DFT results

| formula | symmetry | system | theory | remark | result | measured |
|---|---|---|---|---|---|---|
| In3P2As | I-4m2 | (100) surface, 4.3 Å film | DFT-PBE | - | electron affinity (EA) 3.60 eV | - |
| AsCd$_2$Cl | P3m1 | - | DFT-PBE | - | frequency of the lowest Γ-point optical mode (negative values denote imaginary frequencies) 28.78 cm^-1 | - |
| Al$_4$AsO$_{16}$P$_3$ | I$\bar{4}$ | - | DFT-PBE | doubtful: it includes the strain energy of another functional's geometry | ΔE$_f$ -2.50 eV atom⁻¹ | - |
| Al$_9$Nb$_3$Ti$_4$ | P4/mmm | neutral antisite Al on the Ti sublattice (Al$_\text{Ti}$) (site 2 of 3), 32-atom cell | DFT-r2SCAN | - | average outward breathing displacement of the defect's nearest neighbours -0.013 Å; max. displacement of host atoms 0.091 Å | - |
| SnHfGeSiO8 | Pm | - | DFT-PBEsol | - | average distance d$_{avg}$ from Ge to the 6 nearest atoms 1.925 Å; average distance d$_{avg}$ from Hf to the 6 nearest atoms 2.047 Å | - |
| NiPdSi$_2$ | P2$_1$/m | Si-site Ga (Ga$_\text{Si}$) (8-fold site), 6.25% Ga | DFT-r2SCAN | - | N(E) within ~0.4 eV of E$_F$ 0.286 states/eV per atom | - |
| ε-Ti2N | P42/mnm | - | DFT (LDA) | - | N(E) within ~0.4 eV of E$_F$ 0.511 states/eV per atom | - |
| (010) ordered In$_{0.75}$Ga$_{0.25}$Sb surface | Cm | 4.6 Å film | DFT-PBE | - | mean nearest-neighbor separation 2.748 Å; film thickness t from the outermost nuclear positions 3.245 Å; closest atom–atom distance 2.645 Å | - |
| (010) C$_4$CaMg surface | Cm | 3.7 Å film | PBEsol+D3 | - | electron affinity (EA) 3.59 eV | - |
| (010) ordered In$_{0.6}$Ga$_{0.4}$P$_{0.6}$As$_{0.4}$ surface | Imm2 | 4.0 Å film | DFT-r2SCAN | - | ionization energy 5.31 eV | - |
| zinc-blende BP | F-43m | - | WC | - | computed E$_g$ 1.14 eV | band gap = 2.1 eV (indirect) |
| (110) chalcopyrite CuInS$_2$ surface | - | 3.9 Å film | PBEsol+D3 | doubtful: it includes the strain energy of another functional's geometry | E$_{surf}$ 0.62 J m-2 | - |
| C4As3PTe2 | - | sheet | DFT-PBE | doubtful: it includes the strain energy of another functional's geometry | ΔE$_f$ 0.85 eV atom⁻¹ | - |
| C$_3$Si | P$\bar{4}$m2 | neutral antisite C on the Si sublattice (C$_\text{Si}$), under +1% of biaxial strain in the (001) plane, 32-atom cell | DFT-PBEsol | - | average outward breathing displacement of the defect's nearest neighbours -0.210 Å; max. displacement of host atoms 0.213 Å | - |
| Hf3ZrS8 | P2/m | - | GLLB-SC | - | computed E$_g$ 1.74 eV | - |
| Co$_3$CuNi$_2$Rh$_2$ | Fmm2 | - | PET-OMat-S (machine-learned potential) | - | mean atomic volume 12.0 Å^3/atom | - |